First-principles data

r2SCAN+rVV10 predicts that CuKCsAs in P21/m has a ΔH_f of -0.45 eV per atom.